Calculated properties

formula & symmetry & theory & remark & result \\
\hline
SnSm2S5 & Pbam, No. 55 & DFT (PBE) & - & ΔH_f -1.44 eV atom⁻¹ \\
potassium hexafluoropalladate(IV) (K2PdF6) & P-3m1, No. 164 & r²SCANh & - & calculated E_g^dir 3.85 eV; density ρ 3.83 g cm⁻³ \\
Th2Ge & I4/mcm, No. 140 & r2SCAN meta-GGA & - & compression modulus 83 GPa \\
BaBi2Ta2O9 & I4/mmm & DD-r²SCANH with spin-orbit coupling & - & smallest vertical gap relative to the band gap E_g, both from DD-r2SCANH 0.27 eV \\
Li2ZnS2 & P-4m2 & r²SCAN+rVV10 & - & density ρ 2.66 g cm⁻³; cohesive energy of the solid 3.40 eV atom⁻¹ \\
Au4CdRb2Te4 & C222, No. 21 & r²SCAN+rVV10 & - & calculated E_g 1.63 eV \\
sodium acid fluoride (NaHF2) & R-3m, No. 166 & the Bethe-Salpeter equation (on r²SCAN's bands) & - & E_b^BSE (lowest singlet exciton) 2.411 eV; first bright exciton energy above S_1 147 meV; energy of the first non-dark singlet exciton relative to the lowest singlet 147 meV; total oscillator strength of the first bright excitonic transition 3.02 per nm³; oscillator strength of the first bright exciton along its strongest polarization direction 9.1 per nm³; exciton singlet–triplet splitting 264.3 meV \\
Cu4I3Br & P-43m & HSE06+D3 & - & net magnetization 0.00 Bohr magnetons per atom \\
Si3B4O12 & R3, No. 146 & r2SCAN meta-GGA & - & volume per atom 26.4 Å3/atom \\
PdGeTeO6 & P312, No. 149 & HSE06 hybrid DFT & - & maximum local magnetic moment 1.44 μB; saturation magnetization 0.00 T; lowest energy among non-FM spin configurations, referenced to FM -25 meV per magnetic atom \\
CuBiLiO4 & Imma, No. 74 & r2SCAN meta-GGA & the magnetic order is undecided & net magnetization 0.00 Bohr magnetons per atom \\
Hf2Re3Os & Ama2 & r2SCAN meta-GGA & - & volume per atom 17.0 Å3/atom \\
SnRb2GeF6 & Pm, No. 6 & rev-vdW-DF2 & - & net magnetization 0.00 Bohr magnetons per atom \\
TlCs3TeS & Pmn21, No. 31 & DFT (PBE) & - & net magnetization 0.00 Bohr magnetons per atom \\
OsAgO3 & R-3c, No. 167 & r2SCAN meta-GGA & - & calculated E_g^dir 0.63 eV \\
Mn2TeO6 & P-31c, No. 163 & DFT (PBE) & - & ΔH_f -1.31 eV atom⁻¹ \\